First-principles data

Formula & Symmetry & System & Theory & Remark & Surface energy [J m-2] \\
\hline
WC-type ZrTe & - & (11-20) slab, 7.6 Å film & GGA-PBE & - & 1.01 \\
ZnO & - & (10-10) slab, 11.4 Å film & GGA-PBE & - & 0.85 \\
ordered Hf0.5Zr0.5O2 & Pmmn, orthorhombic & (1 0 0) slab, 3.5 Å film & MACE-MPA-0 (machine-learned potential) & - & 0.82 \\
B2 RhFe & - & (1 1 0) slab, 12.6 Å film & RPBE & doubtful: it includes the strain energy of another functional's geometry & 1.79 \\
AuPt & R-3m, rhombohedral & (10-10) slab, 4.9 Å film & GGA-PBE & - & 1.18 \\
WHfO4 & Pmmm, orthorhombic & (0 1 0) slab, 3.4 Å film & GGA-PBEsol & - & 1.27 \\
ordered GaP0.5As0.5 & Pmn21, orthorhombic & (1 0 0) slab, 7.9 Å film & GGA-PBE & - & 0.63 \\
ordered AlAs0.5Sb0.5 & R3m, rhombohedral & (11-20) slab, 8.5 Å film & GGA-PBE & - & 0.55 \\
CdZnSeTe & P3m1 & (11-20) surface, 8.5 Å film & PBE+D3(BJ) & doubtful: it includes the strain energy of another functional's geometry & 0.28 \\
orthorhombic ZnSb & Pbca & (010) surface, 11.7 Å film & GGA-PBE & - & 0.32 \\
lautite (CuAsS) & - & (1 0 0) slab, 16.8 Å film & PBE+D3 & doubtful: it includes the strain energy of another functional's geometry & 0.74 \\
AgMg & Pm-3m, cubic & (1 1 0) slab, 4.6 Å film & MACE-MPA-0 (machine-learned potential) & - & 0.76 \\
CsCNS & Pnma, orthorhombic & (1 0 0) slab, 11.9 Å film & GGA-PBEsol & - & 0.12 \\
PbNa2O2 & P212121, orthorhombic & (0 1 0) slab, 13.5 Å film & GGA-PBEsol & - & 0.73 \\
Ni2In3 & P-3m1 & (10-10) surface, 11.3 Å film & SevenNet-0 (machine-learned potential) & - & 0.91 \\
Ru & - & (10-10) slab, 9.4 Å film & EAM (force field) & - & 2.93 \\